Calculated properties

DFT (r2SCAN) gives the neutral Pd self-interstitial in LaY3Pd12 [P4/mmm] (cell size N_atoms = 32) a greatest distance moved by any host atom of 1.171 Å. hybrid DFT (HSE06) gives Sr2CaAu(010) [Pnma] (10.3 Å thick) a work function φ of 2.57 eV. MACE-MPA-0 (machine-learned potential) predicts that a neutral Se-on-B antisite defect in BPSe4 [I-4] (30 atoms per supercell, pure elements as reference) has an E_form of 0.94 eV. SevenNet-0 (machine-learned potential) predicts that Ca2GaSi [Amm2] has an average volume per atom of 25.4 Å3/atom.